Calculated properties

Crystal & Symmetry & Theory & Spin contribution to the V magnetic moment [μ_B] \\
\hline
C15 HfV2 & Fd-3m & DFT (LDA) & 0.00 \\